Mg4SnSiO8 (space group F-43m) was studied in DFT (r2SCAN) (remark: doubtful: it includes the strain energy of another functional's geometry), where its energy of mixing ΔE_mix (reference states: Mg2SiO4 and Mg2SnO4, both in space group Fd-3m) equals 32.55 meV/atom.